Simulation summary

When the (010) surface of ordered InP₀.₂₅As₀.₇₅ (space group #8) (d_slab = 6.4 Å) is calculated with DFT (r2SCAN), the mean distance to the nearest neighbour is 2.590 Å, the distance between the film's outermost nuclei is 4.826 Å and the shortest distance between two atoms is 2.520 Å.
When the (110) surface of Sc₂PtSn (space group #123) (d_slab = 4.6 Å) is calculated with DFT (r2SCAN), the mean distance to the nearest neighbour is 2.766 Å, the distance between the film's outermost nuclei is 2.663 Å and the shortest distance between two atoms is 2.646 Å.
When the (11-20) surface of VMoN2 (space group P-6m2) (4.2 Å film) is calculated with DFT (r2SCAN), the mean distance to the nearest neighbour is 1.994 Å, the distance between the film's outermost nuclei is 2.624 Å and the shortest distance between two atoms is 1.941 Å.
We ran DFT (r2SCAN) on the (101̄1) surface of PtAg (space group #166) (d_slab = 4.8 Å) and found that its mean distance to the nearest neighbour is 2.689 Å, its distance between the film's outermost nuclei is 3.300 Å and its shortest distance between two atoms is 2.644 Å.